DFT results

- orthorhombic AlWO4 in Cmmm, -4.5% uniaxial deformation along [001], cell otherwise fixed: GGA-PBEsol density of states within about 0.2 eV of the Fermi energy 0.186 states/eV per atom, energy relative to the unstrained structure 32.39 meV/atom, uniaxial stress (tension positive) -24.67 GPa
- Ba3Li2Zn in P4/mmm: PET-OMAD-S (machine-learned potential) stiffness matrix element C44 10.24 GPa, Poisson's ratio (Hill) 0.209, longitudinal wave velocity of the polycrystalline aggregate 2.624 km s⁻¹, speed of sound (shear waves, polycrystal) 1.592 km s⁻¹, Debye temperature from elastic constants 157.1 K
- orthorhombic Cu3SrO4 in Cmmm, -0.5% strain applied along the [010] axis: MACE-MPA-0 (machine-learned potential) atomic volume 13.8 Å^3/atom
- Sr4Se2BrCl3 in Cm, on the lattice of Sr4Te2BrCl3: HSE06 computed minimum direct band gap 4.138 eV